At the PBEsol level, one Mn adatom on the Ta(110) surface biaxially compressed by 1.5% (remark: not checked against measurements) shows a hopping diffusion barrier in the easiest direction of 0.364 eV.
At the RPBE level, a single Pt adatom on Cu(110) (remark: the same calculation in r2SCAN+rVV10 missed its lab check on barriers) shows a hopping diffusion barrier in the easiest direction of 0.454 eV, a hopping diffusion barrier in the second easiest direction of 1.733 eV and a barrier for exchange with a surface atom of 0.288 eV.
According to RPBE, a Ta adatom on Mo(211) (remark: the same calculation in r2SCAN+rVV10 missed its lab check on barriers) has a hopping diffusion barrier in the easiest direction of 0.518 eV, a hopping diffusion barrier in the second easiest direction of 2.547 eV and a barrier for exchange with a surface atom of 1.174 eV.
According to r2SCAN+rVV10, a single Au atom adsorbed on the Ir(111) surface at a biaxial tensile strain of 1.5% (remark: not checked against measurements; the program warned about an electronic state) has a hopping diffusion barrier in the easiest direction of 0.184 eV.
At the r2SCAN+rVV10 level, a single W adatom on Ru(0001) with Pd in a quarter of its top layer (remark: not checked against measurements; the added element's arrangement is assumed) shows a hopping diffusion barrier in the easiest direction of 1.763 eV.
According to RPBE, a single Ti atom adsorbed on the Au(111) surface at a biaxial tensile strain of 1.5% (remark: not checked against measurements) has a hopping diffusion barrier in the easiest direction of 0.071 eV and a barrier for exchange with a surface atom of 0.075 eV.